With DFT-PBEsol, we obtain for C diffusion along the coincidence interface between Ru (0001) and the Ti-terminated (111) face of TiN (16:13 coincidence cell, rotation angle 13.9°, TiN strained by 0.3% and 0.3%) (remark: the same calculation in r2SCAN missed its lab check; an idealized interface) a segregation energy from its most stable site in bulk Ru (negative if bound) of -1.97 eV.

Calculations on an ordered monolayer of the carboxylic acid C7HF5O2 (R-COOH → RCOO* + H*, R = pentafluorophenyl, H* on a surface anion) on pristine (10-10) face of AlN (2-molecule cell, 2.59 molecules/nm²) with BEEF-vdW on rev-vdW-DF2 geometries (remark: this kind of calculation missed its lab check; such changes were mostly too negative) yield a change in work function on coating (the step in the vacuum level, with no band bending) of -0.65 eV.

Calculations on a Ti atom (in C4H12N2Ti; bonded to 2 N, and to 2 Mo of the surface) of the adsorbed product of the step Ti(NMe2)3* → Ti(NMe2)2* + NMe2* (earlier: Ti(NMe2)4 dissociates at its bond to NMe2) on bare Mo(110) slab (adsorbed at a surface density of 0.89 × 10¹⁴ per cm²) with r2SCAN ΔSCF on r2SCAN+rVV10 geometries (remark: its lab check passed, but had no case like this; its calibration, in a metal, may not carry over; the product may have lower forms; less sure for a transition metal in a compound) yield a core-level Ti 2p3/2 binding energy (from the Fermi level, calibrated to one measured line) of 453.76 eV.

With ωB97M-V/C-PCM//B3LYP-D4 with no outer waters, we obtain for the aqueous equilibrium [Cu(C2H3O2)2]⁻ + C2H3O2⁻ ⇌ [Cu(C2H3O2)3]²⁻ (ligand, in any protonation state: acetate) (remark: the same calculation in ωB97M-V/SMD missed its lab check) a log10 of the binding constant at 25 °C of -6.1.

Calculations on an O atom (bonded to 2 Ga and 1 Zn; 3.17 Å from the defect) at interstitial H (charge -1; as a hydroxyl; nearest metals Zn at 2.3 Å, Ga at 2.5 Å, Ga at 3.1 Å, Zn at 3.4 Å and Ga at 3.4 Å) in gallium zinc oxide (amorphous, 2 Ga per 1 Zn) with LAK on r2SCAN geometries (remark: such values missed their lab check; a learned potential made the glass; metals trap two of the electrons) yield a quadrupole coupling C_Q of ¹⁷O of 5.14 MHz.

Calculations on nitrogen substituting for oxygen together with added hydrogen near the amorphous Al2O3/amorphous InGa3Zn2O8 interface (at a depth of 0.2 Å in amorphous InGa3Zn2O8 from interface 1) with HISS (remark: one site in one model; shallow levels aren't counted; the passivant doesn't stay bonded at the defect; includes a wider rearrangement of the stack; a more oxidized form may be more stable; its depth differs with its charge) yield a stable charge with the Fermi level at the VBM of amorphous InGa3Zn2O8 of 6 e and a stable charge with the Fermi level at the CBM of amorphous InGa3Zn2O8 of 0.00 e.

Calculations on the band of the Si-H stretch of SiH bonded to three Si (one mode per cell) beside the reacting site before the step H2O(g) → OH* + H* (at two bonded surface atoms (bare Si and bare Si)) on Si(110) covered with hydrogen except at the reacting site (in-plane cell area of 1.3 nm²) with DFT-PBEsol (remark: not checked against measurements; rough, from few k-points) yield an infrared intensity (per cell, summed over both in-plane directions) of 83 km/mol.

Calculations on a monolayer of ZrS2 atop a polar Al2Se3 monolayer isostructural with α-In2Se3 ((1×1) on (1×1), polar sheet strained to be commensurate, its out-of-plane polarisation away from the ZrS2 stacked on its six-fold coordinated side) with r2SCAN+rVV10 (remark: not checked against measurements) yield an interlayer binding energy of 16.81 meV/Å², an interlayer spacing between the facing atomic planes of 3.150 Å, an electrostatic potential step (vacuum above minus below) of -2.059 V and an electron transfer from the polar layer to ZrS2 of 1.81 ×10¹² cm⁻².